Computed values

TiMoS4 (R3m), -0.8% [1-100] uniaxial strain | rVV10 | density of electronic states g(E) within roughly 0.2 eV on either side of the Fermi level: 0.335 states/eV per atom | strain energy per atom: 0.550 meV/atom | stress along the uniaxial loading direction (positive for tension): -1.225 GPa
TaSi4C3Ge2 (Cm) | PBEsol | density of electronic states g(E) within roughly 0.2 eV on either side of the Fermi level: 0.311 states/eV per atom